Crystal & Functional & Ru-L bond length in the reactant (L = leaving ligand, bound through H) [angstrom] & Total Wiberg-Mayer bond order to the leaving ligand & Relaxed force constant of the bond that breaks [N/m] & q_Bader(leaving ligand) in the reactant [e] & Electronic dissociation energy to unrelaxed fragments [kJ/mol] \\
\hline
the gas-phase reaction RuH2(PF3)4 → RuH(PF3)4 + H & PBE0-D3(BJ) & 1.634 & 0.53 & 225 & -0.17 & 327 \\